DFT-PBEsol run on TiVSnS6, sheet, -2% biaxial strain in its plane finished: average distance from each atom to its closest neighbor = 2.374 angstrom, thickness t measured between outermost atomic centres = 3.027 angstrom, minimum distance from Ti to its nearest neighbors = 2.385 angstrom, largest Ti–ligand distance in the first coordination shell = 2.417 angstrom
DFT-PBEsol run on TiS2, two-dimensional crystal finished: average distance from each atom to its closest neighbor = 2.405 angstrom, thickness t measured between outermost atomic centres = 2.853 angstrom, unit-cell parameter a = 3.354 angstrom, average Ti-site bond length (6 nearest neighbors) = 2.405 angstrom
DFT-PBE run on tetragonal TiWO5 [I4mm, No. 107], with the lattice vectors of SnWO5 finished: average distance from each atom to its closest neighbor = 1.892 angstrom, average Ti-site bond length (5 nearest neighbors) = 1.963 angstrom
DFT-PBEsol run on alpha-Si3N4 [P31c, No. 159], -3% [1-100] uniaxial strain, lateral dimensions fixed finished: average distance from each atom to its closest neighbor = 1.716 angstrom, minimum distance from Si to its nearest neighbors = 1.708 angstrom, largest Si–ligand distance in the first coordination shell = 1.741 angstrom
DFT-PBEsol run on rhombohedral Zr4MoN5 [R-3m, No. 166], with the lattice vectors of Ti4MoN5 finished: average distance from each atom to its closest neighbor = 2.102 angstrom, average Zr-site bond length (6 nearest neighbors) = 2.124 angstrom
DFT-PBE run on orthorhombic In2TeS [Ima2, No. 46], [100]–[010] shear strain: +2.25% finished: average distance from each atom to its closest neighbor = 2.828 angstrom, minimum distance from Te to its nearest neighbors = 2.840 angstrom, largest Te–ligand distance in the first coordination shell = 2.842 angstrom
DFT-PBE run on monoclinic Zr2TiNiSi4 [Pm, No. 6], (100) biaxial strain, ε_∥ = -4.5%, ε_⊥ = 0 finished: average distance from each atom to its closest neighbor = 2.445 angstrom, minimum distance from Ni to its nearest neighbors = 2.345 angstrom, largest Ni–ligand distance in the first coordination shell = 2.412 angstrom
DFT-r2SCAN run on orthorhombic TaNb2N3 [Pmn2_1, No. 31], (001) biaxial strain, ε_∥ = +1.6%, ε_⊥ = 0 finished: average distance from each atom to its closest neighbor = 2.241 angstrom, minimum distance from Nb to its nearest neighbors = 2.241 angstrom, largest Nb–ligand distance in the first coordination shell = 2.265 angstrom
DFT-r2SCAN run on Mn2PtPd5 [P4/mmm], on the lattice of Mn2PtNi5 finished: average distance from each atom to its closest neighbor = 2.554 angstrom, average Pd-site bond length (12 nearest neighbors) = 2.561 angstrom
DFT-PBEsol run on orthorhombic Ga3AsSb2 [Imm2, No. 44], (001) biaxial strain, ε_∥ = +2.4%, ε_⊥ = 0 finished: average distance from each atom to its closest neighbor = 2.569 angstrom, minimum distance from As to its nearest neighbors = 2.506 angstrom, largest As–ligand distance in the first coordination shell = 2.560 angstrom
PBE+D3(BJ) run on trigonal InBiSe [P3m1, No. 156], (0001) biaxial strain, ε_∥ = +1.6%, ε_⊥ = 0 finished: average distance from each atom to its closest neighbor = 2.987 angstrom, minimum distance from In to its nearest neighbors = 2.823 angstrom, largest In–ligand distance in the first coordination shell = 3.225 angstrom
DFT-PBE run on monoclinic RuCo5 [P2/m, No. 10], +1% [010] uniaxial strain, lateral dimensions fixed finished: average distance from each atom to its closest neighbor = 2.493 angstrom, minimum distance from Co to its nearest neighbors = 2.466 angstrom, largest Co–ligand distance in the first coordination shell = 2.580 angstrom